DFT results

formula	symmetry	system	theory	net Bader charge of the Ta atom in the transition state [e]	local magnetic moment on Ta in the transition state [Bohr magnetons]	defect relaxation volume in the saddle-point configuration [Å3]	closest Ta-Ru contact in the saddle-point configuration [angstrom]
ruthenium monoaluminide	Pm-3m, cubic	tantalum diffusing by the vacancy mechanism, on Al's site, paired with a vacancy of Al	r2SCAN	1.35	0.03	4.7	2.40